DFT (r2SCAN) run on Si dangling bond with three Si back-bonds in the near-interface region of Si(001) covered by Al₂O₃, 0.5 Å into the Si from interface 2, the lower (001) face of Si against Al2O3, total charge 0, reaction: Si-H → bare Si + H in a nearby bond (remark: one path at one site in one model; only H's modes are counted; the same calculation in HSE06 missed its lab check) finished: zero-point vibrational energy (ZPVE) correction to the forward barrier height, with H = -0.059 eV, ZPE correction to the forward barrier (D) = -0.042 eV, zero-point shift of the backward barrier, protium = -0.062 eV, ZPE correction to the reverse activation energy (D) = -0.044 eV, change in reaction energy due to zero-point energy, for hydrogen = 0.003 eV, change in reaction energy due to zero-point energy, deuterated = 0.002 eV
r2SCAN+rVV10 run on regular Hf-O bond near the interface of amorphous HfO2 on monolayer WSe2, 2.4 Å into the amorphous HfO2 from interface 1, total charge 0, reaction: Hf-O + H2O → Hf-OH + H-O (remark: one path at one site in one model; the end is hardly a minimum; the products have a lower arrangement; only H's modes are counted, with one too many at the saddle; not checked against measurements) finished: zero-point vibrational energy (ZPVE) correction to the forward barrier height, with H = -0.072 eV, ZPE correction to the forward barrier (D) = -0.051 eV, zero-point shift of the backward barrier, protium = -0.054 eV, ZPE correction to the reverse activation energy (D) = -0.038 eV, change in reaction energy due to zero-point energy, for hydrogen = -0.018 eV, change in reaction energy due to zero-point energy, deuterated = -0.012 eV
DFT (r2SCAN) run on an N dangling bond (backed by two Si) near the interface of Si3N4 on Si(001), 1.6 Å into the amorphous Si3N4 from interface 1, total charge +1, reaction: among the atoms of N-H + H on an anion, a step that breaks Si-Si, N-H and N-H and forms Si-N, Si-H and N-H (remark: one path at one site in one model; a more direct path may be much lower; more than one step, with one saddle converged; only H's modes are counted; not checked against measurements) finished: zero-point vibrational energy (ZPVE) correction to the forward barrier height, with H = -0.246 eV, ZPE correction to the forward barrier (D) = -0.174 eV, zero-point shift of the backward barrier, protium = -0.162 eV, ZPE correction to the reverse activation energy (D) = -0.114 eV, change in reaction energy due to zero-point energy, for hydrogen = -0.084 eV, change in reaction energy due to zero-point energy, deuterated = -0.060 eV
DFT (r2SCAN) run on In DB (neighbors: 2 As, 1 O) near the HfO₂/InAs(001) interface (In-terminated InAs), 0.3 Å into the InAs from interface 1, the upper cation-terminated (001) face of InAs against HfO2, total charge 0, reaction: In• + HF → In-F + H (remark: one path at one site in one model; the released atom ends up bonded, not free; only H's modes are counted; not checked against measurements) finished: zero-point vibrational energy (ZPVE) correction to the forward barrier height, with H = -0.142 eV, ZPE correction to the forward barrier (D) = -0.100 eV, zero-point shift of the backward barrier, protium = -0.086 eV, ZPE correction to the reverse activation energy (D) = -0.061 eV, change in reaction energy due to zero-point energy, for hydrogen = -0.056 eV, change in reaction energy due to zero-point energy, deuterated = -0.039 eV
r2SCAN+rVV10 run on regular Hf-O bond near the interface of amorphous HfO2 on monolayer MoS2, 2.1 Å into the amorphous HfO2 from interface 1, total charge 0, reaction: Hf-O + H2 → Hf-H + H-O (remark: one path at one site in one model; only H's modes are counted; not checked against measurements) finished: zero-point vibrational energy (ZPVE) correction to the forward barrier height, with H = -0.057 eV, ZPE correction to the forward barrier (D) = -0.040 eV, zero-point shift of the backward barrier, protium = -0.095 eV, ZPE correction to the reverse activation energy (D) = -0.067 eV, change in reaction energy due to zero-point energy, for hydrogen = 0.038 eV, change in reaction energy due to zero-point energy, deuterated = 0.027 eV
DFT (r2SCAN) run on a Ga dangling bond (backed by three N) near the interface of SiO2 on the polar faces of Al0.25Ga0.75N, 0.6 Å into the Al0.25Ga0.75N from interface 1, the metal face, (0001), of Al0.25Ga0.75N against SiO2, total charge 0, reaction: Ga• + H2 → Ga-H + H (remark: one path at one site in one model; the H2 is bound to the site; the released atom ends up bonded, not free; only H's modes are counted; not checked against measurements) finished: zero-point vibrational energy (ZPVE) correction to the forward barrier height, with H = -0.170 eV, ZPE correction to the forward barrier (D) = -0.121 eV, zero-point shift of the backward barrier, protium = -0.217 eV, ZPE correction to the reverse activation energy (D) = -0.153 eV, change in reaction energy due to zero-point energy, for hydrogen = 0.046 eV, change in reaction energy due to zero-point energy, deuterated = 0.033 eV
DFT (r2SCAN) run on Si₂Ge-back-bonded Ge dangling bond near the interface of SiO₂ with strain-free Si₀.₂₅Ge₀.₇₅(001), 1.4 Å into the Si0.25Ge0.75 from interface 1, total charge +1, reaction: Ge-H + H on an anion → bare Ge + H2 (remark: one path at one site in one model; the reactants have a lower arrangement; only H's modes are counted; the same calculation in HSE06 missed its lab check) finished: zero-point vibrational energy (ZPVE) correction to the forward barrier height, with H = -0.113 eV, ZPE correction to the forward barrier (D) = -0.080 eV, zero-point shift of the backward barrier, protium = -0.021 eV, ZPE correction to the reverse activation energy (D) = -0.015 eV, change in reaction energy due to zero-point energy, for hydrogen = -0.093 eV, change in reaction energy due to zero-point energy, deuterated = -0.065 eV
DFT (r2SCAN) run on nitrogen vacancy near the SiO₂/GaN(11̄00) interface, 0.5 Å into the GaN from interface 1, total charge +2, reaction: H in the N vacancy → the vacancy + H on a nearby anion (remark: one path at one site in one model; only H's modes are counted; not checked against measurements) finished: zero-point vibrational energy (ZPVE) correction to the forward barrier height, with H = -0.005 eV, ZPE correction to the forward barrier (D) = -0.003 eV, zero-point shift of the backward barrier, protium = -0.169 eV, ZPE correction to the reverse activation energy (D) = -0.120 eV, change in reaction energy due to zero-point energy, for hydrogen = 0.164 eV, change in reaction energy due to zero-point energy, deuterated = 0.116 eV
DFT (r2SCAN) run on an O vacancy near the interface of amorphous Al2O3 on amorphous InGaZn4O7, 0.2 Å into the amorphous Al2O3 from interface 1, total charge +2, reaction: H in the O vacancy + H on a nearby anion → the vacancy + H2 (remark: one path at one site in one model; only H's modes are counted, with one too many at the saddle; not checked against measurements) finished: zero-point vibrational energy (ZPVE) correction to the forward barrier height, with H = -0.110 eV, ZPE correction to the forward barrier (D) = -0.078 eV, zero-point shift of the backward barrier, protium = 0.004 eV, ZPE correction to the reverse activation energy (D) = 0.003 eV, change in reaction energy due to zero-point energy, for hydrogen = -0.114 eV, change in reaction energy due to zero-point energy, deuterated = -0.080 eV
DFT (r2SCAN) run on a regular O atom near the interface of amorphous HfO2 on amorphous InGaZnO4, 0.1 Å into the amorphous InGaZnO4 from interface 2, total charge +1, reaction: O-H → H on another O, sought towards the channel's middle (remark: one path at one site in one model; only H's modes are counted; not checked against measurements) finished: zero-point vibrational energy (ZPVE) correction to the forward barrier height, with H = -0.027 eV, ZPE correction to the forward barrier (D) = -0.019 eV, zero-point shift of the backward barrier, protium = -0.031 eV, ZPE correction to the reverse activation energy (D) = -0.022 eV, change in reaction energy due to zero-point energy, for hydrogen = 0.004 eV, change in reaction energy due to zero-point energy, deuterated = 0.003 eV
DFT (r2SCAN) run on threefold-coordinated Si atom bonded to two N and one O, close to the Si₄O₅N₂/Si(001) interface, 1.9 Å into the amorphous Si4O5N2 from interface 1, total charge 0, reaction: Si-H + HCl → Si-Cl + H2 (remark: one path at one site in one model; only H's modes are counted; not checked against measurements) finished: zero-point vibrational energy (ZPVE) correction to the forward barrier height, with H = -0.063 eV, ZPE correction to the forward barrier (D) = -0.044 eV, zero-point shift of the backward barrier, protium = 0.069 eV, ZPE correction to the reverse activation energy (D) = 0.049 eV, change in reaction energy due to zero-point energy, for hydrogen = -0.132 eV, change in reaction energy due to zero-point energy, deuterated = -0.093 eV
DFT (r2SCAN) run on near-interface oxygen vacancy in a-HfO₂/a-In₂O₃, 6.5 Å into the amorphous In2O3 from interface 2, total charge +1, reaction: H in the O vacancy → the vacancy + H on a nearby anion (remark: one path at one site in one model; only H's modes are counted; not checked against measurements) finished: zero-point vibrational energy (ZPVE) correction to the forward barrier height, with H = -0.051 eV, ZPE correction to the forward barrier (D) = -0.036 eV, zero-point shift of the backward barrier, protium = -0.196 eV, ZPE correction to the reverse activation energy (D) = -0.139 eV, change in reaction energy due to zero-point energy, for hydrogen = 0.145 eV, change in reaction energy due to zero-point energy, deuterated = 0.102 eV
DFT (r2SCAN) run on a Si dangling bond (backed by three N) near the interface of Si3N4 on the polar faces of GaN, 5.1 Å into the amorphous Si3N4 from interface 2, the N face, (000-1), of GaN against Si3N4, total charge 0, reaction: Si-H → bare Si + H on a nearby anion (remark: one path at one site in one model; only H's modes are counted; not checked against measurements) finished: zero-point vibrational energy (ZPVE) correction to the forward barrier height, with H = -0.067 eV, ZPE correction to the forward barrier (D) = -0.048 eV, zero-point shift of the backward barrier, protium = -0.150 eV, ZPE correction to the reverse activation energy (D) = -0.106 eV, change in reaction energy due to zero-point energy, for hydrogen = 0.082 eV, change in reaction energy due to zero-point energy, deuterated = 0.058 eV
DFT (r2SCAN) run on near-interface oxygen vacancy in a-Al₂O₃/a-InGaZnO₄, 0.7 Å into the amorphous InGaZnO4 from interface 2, total charge +1, reaction: H in the O vacancy → the vacancy + H on a nearby anion (remark: one path at one site in one model; may include a change elsewhere in the stack; only H's modes are counted; not checked against measurements) finished: zero-point vibrational energy (ZPVE) correction to the forward barrier height, with H = -0.063 eV, ZPE correction to the forward barrier (D) = -0.045 eV, zero-point shift of the backward barrier, protium = -0.175 eV, ZPE correction to the reverse activation energy (D) = -0.124 eV, change in reaction energy due to zero-point energy, for hydrogen = 0.112 eV, change in reaction energy due to zero-point energy, deuterated = 0.079 eV
DFT (r2SCAN) run on regular C-C bond near the SiO₂/4H-SiC interface (polar faces, model 4), 1.1 Å into the 4H-SiC from interface 1, the Si face, (0001), of 4H-SiC against SiO2, total charge +1, reaction: among the atoms of C-H-C, a step that breaks C-H and forms C-C and O-H (remark: one path at one site in one model; a more direct path may be much lower; the products have a lower arrangement; only H's modes are counted; not checked against measurements) finished: zero-point vibrational energy (ZPVE) correction to the forward barrier height, with H = -0.106 eV, ZPE correction to the forward barrier (D) = -0.075 eV, zero-point shift of the backward barrier, protium = -0.146 eV, ZPE correction to the reverse activation energy (D) = -0.104 eV, change in reaction energy due to zero-point energy, for hydrogen = 0.041 eV, change in reaction energy due to zero-point energy, deuterated = 0.029 eV
DFT (r2SCAN) run on Si dangling bond back-bonded to two Si and one O near the HfO₂/Si(001) interface, 0.6 Å into the Si from interface 2, the lower (001) face of Si against HfO2, total charge 0, reaction: Si-H → H in one of that atom's back bonds (remark: one path at one site in one model; only H's modes are counted; the same calculation in HSE06 missed its lab check) finished: zero-point vibrational energy (ZPVE) correction to the forward barrier height, with H = -0.061 eV, ZPE correction to the forward barrier (D) = -0.043 eV, zero-point shift of the backward barrier, protium = -0.041 eV, ZPE correction to the reverse activation energy (D) = -0.029 eV, change in reaction energy due to zero-point energy, for hydrogen = -0.020 eV, change in reaction energy due to zero-point energy, deuterated = -0.014 eV
DFT (r2SCAN) run on regular Al-O bond near the a-Al₂O₃/a-SiO₂ interface, 0.6 Å into the amorphous Al2O3 from interface 1, total charge 0, reaction: Al-O + H2 → Al-H + H-O (remark: one path at one site in one model; only H's modes are counted, with one too many at the saddle; not checked against measurements) finished: zero-point vibrational energy (ZPVE) correction to the forward barrier height, with H = 0.007 eV, ZPE correction to the forward barrier (D) = 0.005 eV, zero-point shift of the backward barrier, protium = -0.103 eV, ZPE correction to the reverse activation energy (D) = -0.073 eV, change in reaction energy due to zero-point energy, for hydrogen = 0.109 eV, change in reaction energy due to zero-point energy, deuterated = 0.077 eV
DFT (r2SCAN) run on a regular O atom near the interface of amorphous Al2O3 on amorphous InGa3Zn2O8, 0.7 Å into the amorphous Al2O3 from interface 1, total charge +1, reaction: O-H → H on another O, sought towards the channel's middle (remark: one path at one site in one model; the reactants have a lower arrangement; only H's modes are counted; not checked against measurements) finished: zero-point vibrational energy (ZPVE) correction to the forward barrier height, with H = -0.150 eV, ZPE correction to the forward barrier (D) = -0.106 eV, zero-point shift of the backward barrier, protium = -0.139 eV, ZPE correction to the reverse activation energy (D) = -0.098 eV, change in reaction energy due to zero-point energy, for hydrogen = -0.010 eV, change in reaction energy due to zero-point energy, deuterated = -0.007 eV
DFT (r2SCAN) run on SiO₂ on fully strained Si₀.₇₅Ge₀.₂₅(001) (a∥ = a_Si), Si dangling bond (backed by two Si and one Ge, a model of the Pb1 centre) near the interface, 1.0 Å into the Si0.75Ge0.25 from interface 1, total charge -1, reaction: Si-H + H in a bond of the channel → bare Si + H2 (remark: one path at one site in one model; the bonds that change differ from those named; the reactants have a lower arrangement; the products have a lower arrangement; only H's modes are counted; the same calculation in HSE06 missed its lab check) finished: zero-point vibrational energy (ZPVE) correction to the forward barrier height, with H = -0.134 eV, ZPE correction to the forward barrier (D) = -0.094 eV, zero-point shift of the backward barrier, protium = -0.064 eV, ZPE correction to the reverse activation energy (D) = -0.045 eV, change in reaction energy due to zero-point energy, for hydrogen = -0.069 eV, change in reaction energy due to zero-point energy, deuterated = -0.049 eV
DFT (r2SCAN) run on near-interface oxygen vacancy in a-HfO₂/a-InGaZn₄O₇, 0.9 Å into the amorphous InGaZn4O7 from interface 2, total charge +2, reaction: H in the O vacancy + H on a nearby anion → the vacancy + H2 (remark: one path at one site in one model; the H2 is bound to the site; an end point may not be fully relaxed; the end is hardly a minimum; more than one step, with one saddle converged; the path dips below its start; only H's modes are counted; not checked against measurements) finished: zero-point vibrational energy (ZPVE) correction to the forward barrier height, with H = -0.115 eV, ZPE correction to the forward barrier (D) = -0.081 eV, zero-point shift of the backward barrier, protium = -0.005 eV, ZPE correction to the reverse activation energy (D) = -0.003 eV, change in reaction energy due to zero-point energy, for hydrogen = -0.110 eV, change in reaction energy due to zero-point energy, deuterated = -0.078 eV
DFT (r2SCAN) run on near-interface oxygen vacancy in a-Al₂O₃/a-In₃GaZn₂O₈, 0.6 Å into the amorphous In3GaZn2O8 from interface 2, total charge +1, reaction: H in the O vacancy → the vacancy + H on a nearby anion (remark: one path at one site in one model; the products have a lower arrangement; only H's modes are counted; not checked against measurements) finished: zero-point vibrational energy (ZPVE) correction to the forward barrier height, with H = -0.069 eV, ZPE correction to the forward barrier (D) = -0.049 eV, zero-point shift of the backward barrier, protium = -0.178 eV, ZPE correction to the reverse activation energy (D) = -0.126 eV, change in reaction energy due to zero-point energy, for hydrogen = 0.109 eV, change in reaction energy due to zero-point energy, deuterated = 0.077 eV
DFT (r2SCAN) run on Si DB with Si_2O backbonding near the interface of HfO₂/SiO₂/Si(001), 0.6 Å into the Si from interface 1, the upper (001) face of Si against SiO2, total charge 0, reaction: Si-H + HCl → Si-Cl + H2 (remark: one path at one site in one model; the products have a lower arrangement; only H's modes are counted, with one too many at the saddle; not checked against measurements) finished: zero-point vibrational energy (ZPVE) correction to the forward barrier height, with H = 0.028 eV, ZPE correction to the forward barrier (D) = 0.020 eV, zero-point shift of the backward barrier, protium = 0.069 eV, ZPE correction to the reverse activation energy (D) = 0.049 eV, change in reaction energy due to zero-point energy, for hydrogen = -0.041 eV, change in reaction energy due to zero-point energy, deuterated = -0.029 eV
DFT (r2SCAN) run on near-interface oxygen vacancy in a-HfO₂/a-In₃GaZn₂O₈, 6.4 Å into the amorphous In3GaZn2O8 from interface 1, total charge +2, reaction: H in the O vacancy + H on a nearby anion → the vacancy + H2 (remark: one path at one site in one model; an end point may not be fully relaxed; the reactants have a lower arrangement; only H's modes are counted; not checked against measurements) finished: zero-point vibrational energy (ZPVE) correction to the forward barrier height, with H = -0.124 eV, ZPE correction to the forward barrier (D) = -0.088 eV, zero-point shift of the backward barrier, protium = -0.062 eV, ZPE correction to the reverse activation energy (D) = -0.044 eV, change in reaction energy due to zero-point energy, for hydrogen = -0.062 eV, change in reaction energy due to zero-point energy, deuterated = -0.044 eV
DFT (r2SCAN) run on near-interface Si dangling bond with three O neighbours in SiO₂/Si(001) (model 2), 2.6 Å into the amorphous SiO2 from interface 1, total charge 0, reaction: Si• + HF → Si-F + H (remark: one path at one site in one model; the released atom ends up bonded, not free; the reactants have a lower arrangement; the products have a lower arrangement; only H's modes are counted, with one too many at the saddle; not checked against measurements) finished: zero-point vibrational energy (ZPVE) correction to the forward barrier height, with H = -0.014 eV, ZPE correction to the forward barrier (D) = -0.010 eV, zero-point shift of the backward barrier, protium = -0.035 eV, ZPE correction to the reverse activation energy (D) = -0.025 eV, change in reaction energy due to zero-point energy, for hydrogen = 0.021 eV, change in reaction energy due to zero-point energy, deuterated = 0.015 eV